When Cr2NiB2 in Immm is calculated with PBEsol, the density of states within about 0.4 eV of the Fermi level is 0.635 states/eV per atom.

When Ni3Sb in #194 is calculated with SCAN, the density of states within about 0.4 eV of the Fermi level is 0.779 states/eV per atom.